DFT results

| Formula | Theory | Density of states at the Fermi level [per eV per atom] |
|---|---|---|
| FeB-type YPt | r2SCAN | 0.57 |